Computed values

Calculations on the Mo-F complex (substitutional Mo and off-center substitutional F on two Ru sites) in Ru (ruthenium) (space group P63/mmc, hexagonal) (supercell with 96 lattice sites) with r²SCAN (remark: not checked against measurements; may include binding to the vacancy beside F; the interaction reaches far, so further shells and periodic images may matter; only an order of magnitude, with no vibrational entropy) yield an equilibrium log₁₀[c_pair/(c_1 c_2)] in dilute solution at 100 °C (c_1 and c_2 for unpaired atoms, all concentrations per host atom) of 6.7 and an equilibrium log₁₀[c_pair/(c_1 c_2)] in dilute solution at 400 °C (c_1 and c_2 for unpaired atoms, all concentrations per host atom) of 3.9.
Calculations on the substitutional-interstitial Cu-O pair (Cu on the Mo site) in molybdenum (space group #229) (108-atom host supercell) with r²SCAN (remark: not checked against measurements; the interaction reaches far, so further shells and periodic images may matter; only an order of magnitude, with no vibrational entropy) yield an equilibrium log₁₀[c_pair/(c_1 c_2)] in dilute solution at 100 °C (c_1 and c_2 for unpaired atoms, all concentrations per host atom) of 14.4 and an equilibrium log₁₀[c_pair/(c_1 c_2)] in dilute solution at 400 °C (c_1 and c_2 for unpaired atoms, all concentrations per host atom) of 8.1.